monoclinic HfO2 (P21/c), Si on Hf's site next to a vacancy of Hf, charge -4, C1 symmetry / HSE06 at r²SCAN's lattice / average distance between the defect Si atom and 2 neighboring O atoms: 1.577 Å